Simulation summary

## stannite copper zinc silicon selenide
r2SCAN shifted to the HSE06 gap results
refractive index at 589 nm (across c): 2.95
refractive index at 589 nm (along c): 3.19

## Mn2 Pt1 Te6 (space group P-31m)
r2SCAN+rVV10 results
remark: metallic, and in good metals electrons carry most of the heat
bulk over shear modulus: 2.08
longitudinal sound speed: 2.87 km/s
transverse sound speed: 1.55 km/s
mean sound speed: 1.73 km/s
Debye temperature: 174 K
minimum lattice thermal conductivity: 0.38 W/(m K)

## cubic Laves phase TaCr2
r2SCAN results
interband ε2 (3 eV): 20
interband ε2 (5 eV): 11

## Ga1 In1 Rh4 Zn2 (space group P4/mmm)
r2SCAN results
states at the Fermi level per eV per atom of its element (Rh 4d): 0.45
states at the Fermi level per eV per atom of its element (Zn 3d): 0.012
states at the Fermi level per eV per atom of its element (In 5s): 0.031
states at the Fermi level per eV per atom of its element (In 5p): 0.13
states at the Fermi level per eV per atom of its element (Ga 4s): 0.026
states at the Fermi level per eV per atom of its element (Ga 4p): 0.13

## K2CdAu4S4 (space group Ibam)
r2SCAN results
nearest neighbours (Au–S): 2.31 Å
nearest neighbours (Cd–S): 2.63 Å
nearest neighbours (K–S): 3.26 Å

## Gd1 Ni7 O12 (space group Im-3)
r2SCAN+U results
nearest neighbours (Ni–O): 1.87 Å
nearest neighbours (Gd–O): 2.56 Å

## In3 Pd2 Pt1 Sc3 (space group P-62m)
r2SCAN results
field gradient Vzz (Sc): 0.64 ×10²¹ V/m²
field gradient's asymmetry (Sc): 0.37
quadrupole coupling size (Sc): 3.41 MHz
highest NQR line (Sc): 0.721 MHz
field gradient Vzz (Pd): 14.9 ×10²¹ V/m²
field gradient's asymmetry (Pd): 0.00

## Si1 Sr1 Zn1 (space group C2/m)
r2SCAN results
reflectance (450 nm): 54 %
reflectance (550 nm): 51 %
reflectance (633 nm): 51 %
reflectance (650 nm): 51 %

## Ti2Rh3Zn (space group P-3m1)
r2SCAN results
states at the Fermi level: 0.84 per eV per atom

## Rb3Y2US6 (space group C2/m)
r2SCAN+rVV10 results
nearest neighbours (Y–S): 2.77 Å
nearest neighbours (U–S): 2.83 Å
nearest neighbours (Rb–S): 3.28 Å

## As2 Ca1 Cd1 Sr1 (space group Cmc21)
r2SCAN + SOC results
r2SCAN gap with the coupling: 1.11 eV

## Ni1 Rh1 Zn1 Zr1 (space group F-43m)
r2SCAN results
interband ε2 (0.5 eV): 55
interband ε2 (0.75 eV): 33
interband ε2 (1 eV): 28
interband ε2 (1.25 eV): 17
interband ε2 (1.5 eV): 13
interband ε2 (2 eV): 12

## In1 S1 Sc1 Se1 (space group R3m)
r2SCAN results
electron mass (in the ab plane): 0.54 m_e
electron mass (along c): 0.55 m_e

## Ba1 O1 Si1 Sr2 (space group P4/mmm)
r2SCAN+rVV10 results
states at the Fermi level per eV per atom of its element (Ba 5d): 0.014
states at the Fermi level per eV per atom of its element (Sr 4d): 0.014
states at the Fermi level per eV per atom of its element (Si 3p): 0.025
states at the Fermi level per eV per atom of its element (O 2p): 0.00

## gallosilicate sodalite Na4Ga3Si3O12Cl
r2SCAN results
electron effective mass: 0.49 m_e

## K3 O8 Pd3 Tl1 (space group C2/m)
r2SCAN results
mean Bader charge (K): 0.84 e
mean Bader charge (Tl): 1.40 e
mean Bader charge (Pd): 1.28 e
mean Bader charge (O): -0.97 e

## As1 La1 O1 Rh1 (space group P4/nmm)
r2SCAN results
absorption of a small sphere in water (400 to 700 nm): 12 μm²/μm³
absorption of a small sphere in water (700 to 1350 nm): 8.8 μm²/μm³

## K2Ag2MgBr6 (space group C2/m)
r2SCAN+rVV10 results
hole mass (along b): 0.72 m_e
hole mass (along a): 1.8 m_e
hole mass (normal to the ab plane): 28 m_e

## Cu6 Pd1 Rh1 (space group P4/mmm)
r2SCAN results
reflectance (450 nm): 56 %
reflectance (550 nm): 60 %
reflectance (633 nm): 63 %
reflectance (650 nm): 64 %

## BaFe2AsP (space group I4mm)
r2SCAN results
largest spin moment within a sphere: 2.75 μB
best other order less best altermagnet: -198 meV per magnetic atom

## Ca2 Cu1 Ge3 Pt4 (space group P-4m2)
r2SCAN results
electrons per atom (filled shells, Pt 5d): 9.1
band centre from the Fermi level (filled shells, Pt 5d): -3.90 eV
electrons per atom (filled shells, Cu 3d): 9.8
band centre from the Fermi level (filled shells, Cu 3d): -2.69 eV
electrons per atom (filled shells, Ge 4s): 1.5
band centre from the Fermi level (filled shells, Ge 4s): -9.35 eV

## As1 Bi1 Co1 O5 (space group P-1)
r2SCAN+U shifted to the HSE06 gap results
onset of direct absorption at 1 per μm: 4.19 eV
calculated onset above band gap: 0.16 eV
onset of direct absorption at 10 per μm: 4.80 eV
direct absorption at 589 nm: 0.00 per μm
efficiency of an ideal solar cell 0.5 μm thick by direct absorption: 0.0 %

## C9H9NO2 (space group P-1)
r2SCAN+rVV10 results
electrons per atom (filled shells, C 2p): 2.7
band centre from the valence band top (filled shells, C 2p): -5.10 eV
electrons per atom (filled shells, H 1s): 0.6
band centre from the valence band top (filled shells, H 1s): -5.68 eV
electrons per atom (filled shells, O 2p): 4.4
band centre from the valence band top (filled shells, O 2p): -3.79 eV

## Cs2 F6 Ge1 V1 (space group Fm-3m)
r2SCAN+U results
magnetic moment: 0.3 μB/atom